Calculations on Mg substituting for Zn in Cd3ZnS3Te (Cm) (1 in 4) with r²SCAN yield a unit-cell edge length a of 15.61 Å, a unit-cell parameter b of 4.194 Å, a unit-cell parameter c of 7.248 Å, an average of the 4 shortest interatomic distances from the doping site of 2.563 Å and a volume change per atom of 0.873 %.

Calculations on Sn substituting for Bi in FeBi2 (I4/mcm) (1 in 16) with GGA-PBEsol yield a unit-cell edge length a of 6.860 Å, a unit-cell parameter c of 5.614 Å, an average of the 15 shortest interatomic distances from the doping site of 3.312 Å and a volume change per atom of -0.722 %.

With r²SCAN, we obtain for Cd₂Mg₃Se₆Zn (P3m1) a unit-cell edge length a of 4.219 Å and a unit-cell parameter c of 20.67 Å.

With r²SCAN, we obtain for the point defect Mn_Mo in MoRh₄ (C2/m) (1 in 6) a unit-cell edge length a of 8.528 Å, a unit-cell parameter b of 3.845 Å, a unit-cell parameter c of 6.031 Å, an average of the 12 shortest interatomic distances from the doping site of 2.718 Å and a volume change per atom of -0.256 %.

Calculations on Fe₂Nb₂Y (I4/mmm) with r²SCAN yield a unit-cell edge length a of 4.255 Å and a unit-cell parameter c of 9.746 Å.

With r²SCAN, we obtain for Ga substituting for Ge (next to 5 Ge, 2 Ta and 3 W) in Ta2WGe6 (C222) (1 in 24) a unit-cell edge length a of 4.911 Å, a unit-cell parameter b of 8.582 Å, a unit-cell parameter c of 6.706 Å, an average of the 10 shortest interatomic distances from the doping site of 2.764 Å and a volume change per atom of -0.048 %.

Calculations on BaInSnH (P3m1) with HSE yield a unit-cell edge length a of 4.767 Å, a unit-cell parameter c of 5.434 Å, a mass density of 5.774 g/cm^3, an average distance from each atom to its closest neighbor of 2.373 Å and an average nearest-neighbor distance around Ba (CN = 3) of 2.786 Å.

With r²SCAN+D3(BJ), we obtain for NbTe₄Zr (C2/m) a unit-cell edge length a of 15.06 Å, a unit-cell parameter b of 3.817 Å, a unit-cell parameter c of 6.620 Å, a mass density of 6.740 g/cm^3, an average distance from each atom to its closest neighbor of 2.832 Å and a conventional unit cell angle β of 116.0 degrees.

Calculations on Nb2W2Mo3 (C2/m) with r²SCAN yield a unit-cell edge length a of 10.11 Å, a unit-cell parameter b of 3.190 Å, a unit-cell parameter c of 7.143 Å, a mass density of 12.25 g/cm^3, an average distance from each atom to its closest neighbor of 2.737 Å and a conventional unit cell angle β of 98.05 degrees.

Calculations on the point defect P_S (next to 5 Cd and 1 Sn) in Cd₃S₄Sn (P4/mmm) (1 in 16) with r²SCAN yield a unit-cell edge length a of 3.916 Å, a unit-cell parameter c of 11.04 Å, an average of the 6 shortest interatomic distances from the doping site of 2.698 Å and a volume change per atom of -0.495 %.

Calculations on IrMgNiSc (F4̄3m) with r²SCAN yield a unit-cell edge length a of 6.243 Å.

Calculations on the point defect Sn_Si in beta-SiZr (1 in 12) with r²SCAN yield a unit-cell edge length a of 3.796 Å, a unit-cell parameter b of 10.03 Å, a unit-cell parameter c of 3.796 Å, an average of the 9 shortest interatomic distances from the doping site of 2.830 Å and a volume change per atom of 2.540 %.

With r²SCAN, we obtain for Ni₆SnZn (P6̄m2) a unit-cell edge length a of 5.148 Å and a unit-cell parameter c of 4.125 Å.

Calculations on Ag₅Pt₇ (Cm) with r²SCAN yield a unit-cell edge length a of 9.327 Å, a unit-cell parameter b of 8.357 Å and a unit-cell parameter c of 14.94 Å.

Calculations on O₈Sr₆Zr (Fm3̄m) with HSE yield a unit-cell edge length a of 10.15 Å.

Calculations on Pt₃S₄SeTe (R3) with HSE06+D3 yield a unit-cell edge length a of 6.306 Å, a unit-cell parameter c of 15.52 Å, a mass density of 8.575 g/cm^3, an average distance from each atom to its closest neighbor of 2.414 Å and an average layer spacing d_avg of 5.173 Å.

Calculations on P substituting for O (4-fold site) in orthorhombic LaScO3 (Pnma) (1 in 24) with HSE yield a unit-cell edge length a of 5.764 Å, a unit-cell parameter b of 8.363 Å, a unit-cell parameter c of 5.699 Å, an average of the 4 shortest interatomic distances from the doping site of 2.626 Å and a volume change per atom of 3.652 %.

Calculations on Mg3WO6 (P21/c) with r²SCAN yield a unit-cell edge length a of 5.095 Å, a unit-cell parameter b of 5.300 Å and a unit-cell parameter c of 9.093 Å.

With r²SCAN, we obtain for Ag substituting for V in VPd3 (Pm-3m) (1 in 8) a unit-cell edge length a of 3.884 Å, an average of the 12 shortest interatomic distances from the doping site of 2.805 Å and a volume change per atom of 0.151 %.

Calculations on the point defect In_Sn in Ge₅Si₂Sn (I4̄) (20% In) with r²SCAN yield a unit-cell edge length a of 5.723 Å, a unit-cell parameter c of 11.40 Å, an average of the 4 shortest interatomic distances from the doping site of 2.591 Å and a volume change per atom of -0.029 %.

With r²SCAN, we obtain for the point defect Sb_P in Cu₃PSe₄ (I4̄2m) (1 in 5) a unit-cell edge length a of 5.524 Å, a unit-cell parameter c of 10.94 Å, an average of the 4 shortest interatomic distances from the doping site of 2.567 Å and a volume change per atom of 2.108 %.

Calculations on the point defect Zn_As in Ag₃AsO₄ (P4̄3n) (1 in 4) with r²SCAN yield a unit-cell edge length a of 6.083 Å, an average of the 4 shortest interatomic distances from the doping site of 1.954 Å and a volume change per atom of -2.713 %.

With r²SCAN, we obtain for Au₄Ni₃ (I4/mmm) a unit-cell edge length a of 2.860 Å and a unit-cell parameter c of 24.90 Å.

With r²SCAN+D3(BJ), we obtain for the point defect Au_Ti in 1T-S₂Ti (1 in 9) a unit-cell edge length a of 3.419 Å, a unit-cell parameter c of 5.675 Å, an average of the 6 shortest interatomic distances from the doping site of 2.474 Å and a volume change per atom of 0.518 %.

Calculations on GeLaO₅Sc (C2/c) with HSE yield a unit-cell edge length a of 6.891 Å, a unit-cell parameter b of 9.279 Å, a unit-cell parameter c of 7.297 Å and a conventional unit cell angle β of 111.9 degrees.

Calculations on the point defect Ni_Au (site 2 of 3) in Au₄CuGa₃La₂ (P4̄m2) (1 in 16) with GGA-PBEsol yield a unit-cell edge length a of 4.417 Å, a unit-cell parameter c of 10.18 Å, an average of the 4 shortest interatomic distances from the doping site of 2.419 Å and a volume change per atom of -0.961 %.

With r²SCAN, we obtain for NbSnTi₂ (Cmcm) a unit-cell edge length a of 6.236 Å, a unit-cell parameter b of 9.730 Å, a unit-cell parameter c of 4.744 Å, a mass density of 7.092 g/cm^3, an average distance from each atom to its closest neighbor of 2.778 Å and a shortest interatomic distance d_min of 2.764 Å.

Calculations on the point defect Ag_Cd in CdInSSb (R3m) (1 in 7) with r²SCAN yield a unit-cell edge length a of 4.393 Å, a unit-cell parameter c of 21.59 Å, an average of the 4 shortest interatomic distances from the doping site of 2.690 Å and a volume change per atom of -1.286 %.

With r²SCAN, we obtain for the point defect Sn_W in α-P₂W (1 in 12) a unit-cell edge length a of 8.576 Å, a unit-cell parameter b of 3.272 Å, a unit-cell parameter c of 7.438 Å, an average of the 11 shortest interatomic distances from the doping site of 2.865 Å and a volume change per atom of 2.935 %.

With r²SCAN, we obtain for FePTi (P6̄2m) a unit-cell edge length a of 5.928 Å and a unit-cell parameter c of 3.558 Å.

Calculations on the point defect Ga_B (next to 3 As and 1 P) in AsB₃In₃P₅ (P3m1) (1 in 9) with r²SCAN yield a unit-cell edge length a of 3.725 Å, a unit-cell parameter c of 19.12 Å, an average of the 4 shortest interatomic distances from the doping site of 2.439 Å and a volume change per atom of 2.896 %.

With r²SCAN, we obtain for Ag₄LaMg₈ (I4/mmm) a unit-cell edge length a of 9.907 Å and a unit-cell parameter c of 5.606 Å.